Simulation summary

a single Ti adatom on Ru(0001) under 1.5% of biaxial tension by transition-state theory on r2SCAN+rVV10 (remark: not checked against measurements) -> rate per path of hopping in the easiest direction (25 °C) 1.1e+06 s⁻¹, rate per path of hopping in the easiest direction (100 °C) 2.3e+07 s⁻¹, rate per path of hopping in the easiest direction (250 °C) 7.4e+08 s⁻¹, rate per path of hopping in the easiest direction (400 °C) 5e+09 s⁻¹
Sb adatom on Cu(110) by transition-state theory on RPBE with r2SCAN+rVV10's prefactor (remark: the same calculation in r2SCAN+rVV10 missed its lab check on barriers) -> rate per path of hopping in the easiest direction (25 °C) 7.9e+06 s⁻¹, rate per path of hopping in the easiest direction (100 °C) 9.4e+07 s⁻¹, rate per path of hopping in the easiest direction (250 °C) 1.6e+09 s⁻¹, rate per path of hopping in the easiest direction (400 °C) 7.6e+09 s⁻¹
single Co adatom on Al(111) with Si in a quarter of its top layer by transition-state theory on RPBE (remark: not checked against measurements; the adatom is metastable, as it's lower once it enters or rearranges the surface; it's partly embedded in the top layer; the added element's arrangement is assumed; the prefactor is assumed, and may be tenfold off) -> rate per path of hopping in the easiest direction (25 °C) 1.5e-08 s⁻¹, rate per path of hopping in the easiest direction (100 °C) 0.00026 s⁻¹, rate per path of hopping in the easiest direction (250 °C) 19 s⁻¹, rate per path of hopping in the easiest direction (400 °C) 10000 s⁻¹